Within r2SCAN, tetragonal Ca2TiIr4Si3 in P-4m2 is found to have a mean Bader charge (Ca) of 1.42 e, a mean Bader charge (Ti) of 1.44 e, a mean Bader charge (Ir) of -1.74 e and a mean Bader charge (Si) of 0.90 e.